Q: What does transition-state theory on rev-vdW-DF2//r2SCAN+rVV10 give for the reaction MoO2Br* + H2 → MoHO2* + HBr on disordered RuO2 layer on Ru(0001), with 3.8 OH per nm² (a model of ruthenium's native oxide), carrying the product of O-H* + MoO2Br2 → O-MoO2Br* + HBr (10 Pa gas pressure, 1.57 nm² cell) (remark: not checked against measurements; its electronic state is in doubt; one patch of a glass that a learned potential made)?
A: The log₁₀ of the net reaction rate per surface site (s⁻¹) at 150 °C, side reactions ignored is -13.2, the log₁₀ of the net reaction rate per surface site (s⁻¹) at 250 °C, side reactions ignored is -10.3, the log₁₀ of the net reaction rate per surface site (s⁻¹) at 350 °C, side reactions ignored is -8.2 and the log₁₀ of the net reaction rate per surface site (s⁻¹) at 450 °C, side reactions ignored is -6.8.

Task: estimate the transition-state theory on r2SCAN+rVV10 result for the reaction [C3H7O]* + MoO2Cl2 → Cl* + [C3H7O]MoO2Cl at a full inhibitor layer of isopropanol (bound by iPrOH → C3H7O* + ½ H2; 5.0 per nm²) on bare TiN(100) (1.78 nm² cell, gas at 10 Pa) (remark: not checked against measurements; from a constrained structure, not a true saddle; in the adsorbed product the ligand only bridges to the surface; its electronic state is in doubt; the adsorbed precursor is ionized, so this holds only at about one per cell; the products lie above the transition state; the top may be a constrained point on the way into the layer; with estimated vibrations).
Answer: log₁₀ of the net reaction rate per surface site (s⁻¹) at 250 °C, side reactions ignored -1.8, log₁₀ of the net reaction rate per surface site (s⁻¹) at 400 °C, side reactions ignored -1.8 and log₁₀ of the net reaction rate per surface site (s⁻¹) at 550 °C, side reactions ignored -1.8

Q: What does transition-state theory on r2SCAN+rVV10 give for the reaction Cu(hfac)2 → Cu(hfac)* + hfac* (Cu(hfac)2 = bis(hexafluoroacetylacetonato)copper) on bare Ru(0001) (1.57 nm² cell, gas at 10 Pa) (remark: this method missed its lab check on sticking probabilities; a higher saddle may lie on the way; an unconfirmed saddle; crowded by its periodic images; the adsorbed molecule has a nearly broken bond; the product can fall back, so it assumes a further step that takes 1 s; with estimated vibrations)?
A: The log₁₀ of the net reaction rate per surface site (s⁻¹) at 150 °C, side reactions ignored is -8.0, the log₁₀ of the net reaction rate per surface site (s⁻¹) at 250 °C, side reactions ignored is -6.2, the log₁₀ of the net reaction rate per surface site (s⁻¹) at 350 °C, side reactions ignored is -5.0 and the log₁₀ of the net reaction rate per surface site (s⁻¹) at 450 °C, side reactions ignored is -4.1.

Q: What does transition-state theory on optB88-vdW//r2SCAN+rVV10 give for the reaction [C4H9S]* + Si2Cl6 → Cl* + [C4H9S]Si(SiCl3)Cl2 at a full inhibitor layer of butanethiol (bound by BuSH → C4H9S* + ½ H2; 6.1 per nm²) on bare (110) face of tungsten (10 Pa gas pressure, 1.48 nm² cell) (remark: not checked against measurements; an inhibitor lifts off the surface, over an unknown barrier; from a constrained structure, not a true saddle; the final products' energy is unknown; with estimated vibrations)?
A: The log₁₀ of the net reaction rate per surface site (s⁻¹) at 250 °C, side reactions ignored is -30.0, the log₁₀ of the net reaction rate per surface site (s⁻¹) at 400 °C, side reactions ignored is -23.5 and the log₁₀ of the net reaction rate per surface site (s⁻¹) at 550 °C, side reactions ignored is -19.3.

Q: What does transition-state theory on rev-vdW-DF2//r2SCAN+rVV10 give for the reaction HfCpCl3 → C5H4Cl3Hf* + H* (by C-H scission, with the H going to the surface's N; HfCpCl3 = trichloro(cyclopentadienyl)hafnium) on bare cubic TaN(100), distorted (10 Pa gas pressure, 1.54 nm² cell) (remark: this method missed its lab check on sticking probabilities; a structure isn't fully relaxed; its electronic state is in doubt; the ideal slab's distortion is peculiar to this cell; the product can fall back, so it assumes a further step that takes 1 s; with estimated vibrations)?
A: The log₁₀ of the net reaction rate per surface site (s⁻¹) at 150 °C, side reactions ignored is -6.0, the log₁₀ of the net reaction rate per surface site (s⁻¹) at 250 °C, side reactions ignored is -4.8, the log₁₀ of the net reaction rate per surface site (s⁻¹) at 350 °C, side reactions ignored is -3.9 and the log₁₀ of the net reaction rate per surface site (s⁻¹) at 450 °C, side reactions ignored is -3.2.

Task: estimate the transition-state theory on rev-vdW-DF2//r2SCAN+rVV10 result for the reaction C4H7O2* → C4H7O* + O* at a full inhibitor layer of butanoic acid (bound by nPrCOOH → C4H7O2* + ½ H2; 6.1 per nm²) on bare Cu(111) (1.48 nm² cell) (remark: r2SCAN+rVV10 missed its lab check on layers' densities and losses; faster ways of decomposing weren't searched; the product can fall back, so it assumes a further step that takes 1 s; the products may lie far above their lowest places; with estimated vibrations).
Answer: log₁₀ of the net reaction rate per surface site (s⁻¹) at 150 °C, side reactions ignored -21.1, log₁₀ of the net reaction rate per surface site (s⁻¹) at 250 °C, side reactions ignored -17.1, log₁₀ of the net reaction rate per surface site (s⁻¹) at 350 °C, side reactions ignored -14.4 and log₁₀ of the net reaction rate per surface site (s⁻¹) at 450 °C, side reactions ignored -12.5

Task: estimate the transition-state theory on r2SCAN+rVV10 result for the reaction HfCl4 → HfCl3* + Cl* at a full inhibitor layer of (dimethylamino)trimethylsilane (bound by SiMe3(NMe2) + H* → SiC3H9* + C2H7N; 2.8 per nm²), less one molecule per cell, on hydroxylated (0001) surface of wurtzite ZnO with 5.6 bridging OH groups per nm² (10 Pa gas pressure, 1.44 nm² cell) (remark: not checked against measurements; the polar slab has an unscreened field; the product can fall back, so it assumes a further step that takes 1 s; with estimated vibrations).
Answer: log₁₀ of the net reaction rate per surface site (s⁻¹) at 150 °C, side reactions ignored -4.7, log₁₀ of the net reaction rate per surface site (s⁻¹) at 250 °C, side reactions ignored -3.7 and log₁₀ of the net reaction rate per surface site (s⁻¹) at 350 °C, side reactions ignored -3.0

Task: estimate the transition-state theory on optB88-vdW//r2SCAN+rVV10 result for the reaction O-[C3H9Si]* + AlH3(NMe3) → O-AlH2(NMe3)* + [C3H9Si]H (AlH3(NMe3) = trihydrido(trimethylamine)aluminium) at a full inhibitor layer of (dimethylamino)trimethylsilane (bound by SiMe3(NMe2) + H* → SiC3H9* + C2H7N; 0.7 per nm²) on methylated a-SiO₂ slab modeling SiOCH, bearing 2.8 Si-CH₃ groups and 1.4 OH groups per nm² (10 Pa gas pressure, 1.45 nm² cell) (remark: not checked against measurements; an unconfirmed saddle; one patch of a glass that a learned potential made; the slab may have a lower form; with estimated vibrations).
Answer: log₁₀ of the net reaction rate per surface site (s⁻¹) at 150 °C, side reactions ignored -5.0, log₁₀ of the net reaction rate per surface site (s⁻¹) at 250 °C, side reactions ignored -4.4 and log₁₀ of the net reaction rate per surface site (s⁻¹) at 350 °C, side reactions ignored -4.0

Q: What does transition-state theory on rev-vdW-DF2//r2SCAN+rVV10 give for the reaction Si2H6 → SiH2(SiH3)* + H* on amorphous HfO₂ with 6.7 OH/nm² (10 Pa gas pressure, 1.19 nm² cell) (remark: this method missed its lab check on sticking probabilities; a lower path may exist; one patch of a glass that a learned potential made; other bonds change too; the product can fall back, so it assumes a further step that takes 1 s; the saddle may be that of another motion; with estimated vibrations)?
A: The log₁₀ of the net reaction rate per surface site (s⁻¹) at 150 °C, side reactions ignored is -14.7, the log₁₀ of the net reaction rate per surface site (s⁻¹) at 250 °C, side reactions ignored is -14.5, the log₁₀ of the net reaction rate per surface site (s⁻¹) at 350 °C, side reactions ignored is -14.3 and the log₁₀ of the net reaction rate per surface site (s⁻¹) at 450 °C, side reactions ignored is -14.2.

Q: What does transition-state theory on r2SCAN+rVV10 give for the reaction O-H* + MoCl5 → O-MoCl4* + HCl on GaN(0001) with 0.75 ML OH + 0.25 ML H₂O on the surface Ga atoms (10 Pa gas pressure, 1.05 nm² cell) (remark: this method missed its lab check on sticking probabilities; a higher saddle may lie on the way; a lower, reacted state exists; includes a surface proton's move; other bonds change too; the polar slab has an unscreened field; the slab has a lower form)?
A: The log₁₀ of the net reaction rate per surface site (s⁻¹) at 150 °C, side reactions ignored is -1.0, the log₁₀ of the net reaction rate per surface site (s⁻¹) at 250 °C, side reactions ignored is 1.6, the log₁₀ of the net reaction rate per surface site (s⁻¹) at 350 °C, side reactions ignored is 2.9 and the log₁₀ of the net reaction rate per surface site (s⁻¹) at 450 °C, side reactions ignored is 2.2.

Q: What does transition-state theory on r2SCAN+rVV10 give for the reaction Mo(MeCp)(CO)2(NO) → O* + C8H7MoNO2* (Mo(MeCp)(CO)2(NO) = dicarbonyl(methylcyclopentadienyl)(nitrosyl)molybdenum) at a full inhibitor layer of aniline (bound by aniline → C6H6N* + ½ H2; 2.6 per nm²) on bare (110) face of molybdenum (10 Pa gas pressure, 1.54 nm² cell) (remark: not checked against measurements; a spectator ligand has slipped on or left its metal; other bonds change too; the inhibitors move aside, over an unknown barrier; the product can fall back, so it assumes a further step that takes 1 s; with estimated vibrations)?
A: The log₁₀ of the net reaction rate per surface site (s⁻¹) at 150 °C, side reactions ignored is 1.3, the log₁₀ of the net reaction rate per surface site (s⁻¹) at 250 °C, side reactions ignored is -1.0 and the log₁₀ of the net reaction rate per surface site (s⁻¹) at 350 °C, side reactions ignored is -3.7.

Q: What does transition-state theory on rev-vdW-DF2//r2SCAN+rVV10 give for the reaction Ru(PhEt)(Et-chd·H)* + H2 → RuH(PhEt)* + Et-chd·H2 on hydroxylated monoclinic ZrO2(-111), with 4.5 bridging OH per nm², carrying the product of O-H* + Ru(PhEt)(Et-chd) → O-Ru(PhEt)(Et-chd·H)* (10 Pa gas pressure, 1.33 nm² cell) (remark: not checked against measurements; a lower path may exist; its electronic state is in doubt; the saddle may be that of another motion; with estimated vibrations)?
A: The log₁₀ of the net reaction rate per surface site (s⁻¹) at 150 °C, side reactions ignored is -11.4, the log₁₀ of the net reaction rate per surface site (s⁻¹) at 250 °C, side reactions ignored is -8.3, the log₁₀ of the net reaction rate per surface site (s⁻¹) at 350 °C, side reactions ignored is -6.1 and the log₁₀ of the net reaction rate per surface site (s⁻¹) at 450 °C, side reactions ignored is -4.6.

Q: What does transition-state theory on ωB97M-V//r2SCAN+rVV10 give for the reaction O-H* + Si(nPr)Cl3 → O-Si(nPr)Cl2* + HCl (Si(nPr)Cl3 = trichloro(propyl)silane) on amorphous Al2O3 with 7.2 OH per nm² (1.11 nm² cell, gas at 10 Pa) (remark: r2SCAN+rVV10 missed its lab check on sticking probabilities; a lower path may exist; an adduct forms first, over the path's highest saddle; includes a surface proton's move; one patch of a glass that a learned potential made; other bonds change too; the slab has a lower form)?
A: The log₁₀ of the net reaction rate per surface site (s⁻¹) at 150 °C, side reactions ignored is 4.1, the log₁₀ of the net reaction rate per surface site (s⁻¹) at 250 °C, side reactions ignored is 3.2, the log₁₀ of the net reaction rate per surface site (s⁻¹) at 350 °C, side reactions ignored is 2.4 and the log₁₀ of the net reaction rate per surface site (s⁻¹) at 450 °C, side reactions ignored is 1.8.

Task: estimate the transition-state theory on HSE06-D3(BJ)//r2SCAN+rVV10 result for the reaction N-H* + Ru(EtCp)2 → N-Ru(EtCp)* + EtCpH (Ru(EtCp)2 = bis(ethylcyclopentadienyl)ruthenium) at a full inhibitor layer of octylphosphonic acid (bound by OctPO3H2 + NH2* → PC8H18O3* + NH3; 4.3 per nm²) on a-Si₃N₄ surface bearing 4.3 NH₂ groups and 4.3 NH groups per nm² (10 Pa gas pressure, 1.16 nm² cell) (remark: not checked against measurements; from a constrained structure, not a true saddle; its edge-sharing tetrahedra may be unusually reactive; one patch of a glass that a learned potential made; other bonds change too; the final products' energy is unknown; the slab has a lower form; with estimated vibrations).
Answer: log₁₀ of the net reaction rate per surface site (s⁻¹) at 150 °C, side reactions ignored -96.4, log₁₀ of the net reaction rate per surface site (s⁻¹) at 250 °C, side reactions ignored -78.2 and log₁₀ of the net reaction rate per surface site (s⁻¹) at 350 °C, side reactions ignored -65.9

Q: What does transition-state theory on optB88-vdW//r2SCAN+rVV10 give for the reaction N-H* + Ru(tmm)(CO)3 → N-Ru(CO)3(tmm·H)* (Ru(tmm)(CO)3 = tricarbonyl(trimethylenemethane)ruthenium) on dimerized Si(100)-(2×1) slab bearing one NH₂ per dimer along one side of the row and one H per dimer along the other (10 Pa gas pressure, 1.18 nm² cell) (remark: r2SCAN+rVV10 missed its lab check on sticking probabilities; the product can fall back, so it assumes a further step that takes 1 s; the saddle may be that of another motion; with estimated vibrations)?
A: The log₁₀ of the net reaction rate per surface site (s⁻¹) at 150 °C, side reactions ignored is -12.7, the log₁₀ of the net reaction rate per surface site (s⁻¹) at 250 °C, side reactions ignored is -13.0, the log₁₀ of the net reaction rate per surface site (s⁻¹) at 350 °C, side reactions ignored is -13.2 and the log₁₀ of the net reaction rate per surface site (s⁻¹) at 450 °C, side reactions ignored is -13.4.